First-principles data

formula, case, functional, remark, result
clean ruthenium (0001) surface, "reaction SiH2(NEt2)2 → SiH(NEt2)2* + H* (SiH2(NEt2)2 = bis(diethylamino)silane), 1.57 nm² cell, gas at 10 Pa", transition-state theory on rev-vdW-DF2//r²SCAN+rVV10, this method missed its lab check on sticking probabilities; an upper limit; no saddle was found, "log10 of the net rate per site in s⁻¹ at 150 °C, ignoring competing reactions 4.3; log10 of the net rate per site in s⁻¹ at 250 °C, ignoring competing reactions 4.2; log10 of the net rate per site in s⁻¹ at 350 °C, ignoring competing reactions 4.2; log10 of the net rate per site in s⁻¹ at 450 °C, ignoring competing reactions 4.2"
amorphous InGaZnO₄ with a low mass density of 5.53 g cm⁻³, metal with a share of the trapped electrons at interstitial H (charge -1; with two electrons trapped on metals), LAK on r²SCAN geometries, such values missed their lab check; a learned potential made the glass; some sites may ionize in a larger cell; most sites include a lasting rearrangement of the glass; most sites are probably less stable than at charge +1, mean absolute ⁷¹Ga NQCC (C_Q) across 7 sites where that atom is Ga 30.6 MHz; lower end of the range of unsigned ⁷¹Ga quadrupole couplings C_Q at 7 such gallium sites 15.6 MHz; maximum absolute ⁷¹Ga quadrupolar coupling constant C_Q among 7 sites where that atom is Ga 59.2 MHz; 1σ dispersion of the absolute quadrupole coupling constant C_Q of gallium-71 over 7 sites occupied by gallium 15.7 MHz